At the r2SCAN+rVV10 level, the reaction C6H6N* + H* → aniline at a full inhibitor layer of aniline (bound by aniline + NH2* → C6H6N* + NH3; 3.8 per nm²) on aminated monoclinic HfO2(001), with 3.8 bridging NH2 and 3.8 bridging OH per nm² (1.06 nm² cell) (remark: the slab has a lower form) shows a H-N distance at the transition state (a bond that the reaction forms) of 1.42 Å, a O-H distance at the transition state (a bond that the reaction breaks) of 1.12 Å, a N-Hf distance at the transition state (a bond that the reaction breaks, shorter of two) of 2.26 Å, a N-Hf distance at the transition state (a bond that the reaction breaks, longer of two) of 3.39 Å, a lower bound on the transition state's imaginary frequency of 658 cm-1 and a zero-point correction to the activation barrier of -0.15 eV.